DFT-PBEsol predicts that Fe4CoSn2 (R-3m) (at 12 GPa) has a density of electronic states g(E) within roughly 0.2 eV on either side of the Fermi level of 0.570 states/eV per atom, an electron spin polarization in an energy window around E<sub>F</sub> of 3.01 % and a highest spin magnetic moment among all atomic sites of 2.309 μB.